r2SCAN run on Mo2Pd3 [I4/mmm] finished: states at the Fermi level per eV per atom of its element (Mo 4d) = 1.33, states at the Fermi level per eV per atom of its element (Pd 4d) = 0.53
r2SCAN run on Fe4 Ge2 Y1 [P4₂/mnm] finished: states at the Fermi level per eV per atom of its element (Y 4d) = 0.37, states at the Fermi level per eV per atom of its element (Fe 3d) = 0.56, states at the Fermi level per eV per atom of its element (Ge 4s) = 0.021, states at the Fermi level per eV per atom of its element (Ge 4p) = 0.33
r2SCAN run on C2 Cr1 V1 [R3̄m] finished: states at the Fermi level per eV per atom of its element (V 3d) = 0.57, states at the Fermi level per eV per atom of its element (Cr 3d) = 0.42, states at the Fermi level per eV per atom of its element (C 2p) = 0.10
r2SCAN run on BaAuSn2 [Cmcm] finished: states at the Fermi level per eV per atom of its element (Ba 5d) = 0.35, states at the Fermi level per eV per atom of its element (Au 5d) = 0.057, states at the Fermi level per eV per atom of its element (Sn 5s) = 0.023, states at the Fermi level per eV per atom of its element (Sn 5p) = 0.32